{"formula": "tetragonal Fe₂PtAu", "sg": "P4/mmm, tetragonal", "xc": "OFR2", "net magnetization [Bohr magnetons per atom]": 1.56}
{"formula": "tetragonal MoRh₄Pt₄", "sg": "I4/mmm, tetragonal", "xc": "DFT (r2SCAN)", "cell parameter a [Å]": 8.194, "c [Å]": 3.894}
{"formula": "tetragonal FrK₂CrO₄", "sg": "I4̄2m, tetragonal", "xc": "DFT (PBEsol)", "density of states within about 0.2 eV of the Fermi energy [states/eV per atom]": 0.624, "spin polarization near the Fermi level [%]": 100, "Voigt–Reuss–Hill shear modulus [GPa]": 10.71, "Young's modulus E in the Hill approximation [GPa]": 29.18, "elastic stiffness c11 [GPa]": 71.35, "elastic stiffness c12 [GPa]": 18.20}
{"formula": "hexagonal MnIr₃", "sg": "P6₃/mmc, hexagonal", "xc": "DFT (PBEsol)", "remark": "not the ground state", "polycrystalline transverse sound velocity [km s⁻¹]": 2.903, "Debye temperature ΘD from the average sound velocity [K]": 406.0}
{"formula": "rhombohedral KNCO", "sg": "R3m, rhombohedral", "case": "(112̄0)-oriented surface, t_film = 12.5 Å", "xc": "PET-OMAD-S (machine-learned potential)", "surface energy γ [J/m2]": 0.17}
{"formula": "Ag2GeS2Te", "sg": "Imm2", "case": "(010) surface, 11.9 Å film", "xc": "DFT (r2SCAN)", "surface energy γ [J/m2]": 0.27}
{"formula": "orthorhombic Co₃IrAl₂Ga₂", "sg": "Pmmm, orthorhombic", "xc": "DFT (LDA)", "density of states within about 0.4 eV of the Fermi energy [states/eV per atom]": 0.514, "max. atomic spin moment ms [μB]": 0.001}
{"formula": "ilmenite-type zinc metatitanate", "sg": "R3̄, rhombohedral", "case": "Ru atom occupying a Zn lattice site (Ru_Zn), sublattice concentration 1/8", "xc": "hybrid DFT (HSE06)", "calculated max. energy gap near EF [eV]": 2.429, "calculated occupied-unoccupied gap [eV]": 2.429, "experiment": "undoped ZnTiO3 (R-3): band gap 3.1 eV"}
{"formula": "TbTlSe2", "sg": "R-3m", "case": "(11-20) surface, 6.2 Å film", "xc": "hybrid DFT (HSE06)", "remark": "doubtful: this k-mesh is coarse for a metal", "conduction band minimum below the vacuum level [eV]": 3.06}
{"formula": "orthorhombic Pd₅Zn₂Si", "sg": "Pbam, orthorhombic", "case": "Cu atom occupying a Zn lattice site (Cu_Zn), sublattice concentration 1/8", "xc": "hybrid DFT (HSE06)", "density of states within about 0.4 eV of the Fermi energy [states/eV per atom]": 0.205}
{"formula": "tetragonal Ti₃TaIn₂", "sg": "P4/mmm, tetragonal", "case": "(110)-oriented surface, t_film = 7.0 Å", "xc": "DFT (r2SCAN)", "density of states within about 0.2 eV of the Fermi energy [states/eV per atom]": 1.285}
{"formula": "tetragonal Sr₄MnSnO₈", "sg": "P4/mmm, tetragonal", "case": "Se atom occupying an O lattice site (Se_O) (next to 1 Sn), sublattice concentration 1/16", "xc": "DFT (r2SCAN)", "remark": "not the ground state", "cell parameter a [Å]": 3.960, "c [Å]": 13.31, "average distance from the dopant atom to the nearest neighboring atom [Å]": 2.772, "relative variation of the volume per atom [%]": 7.375}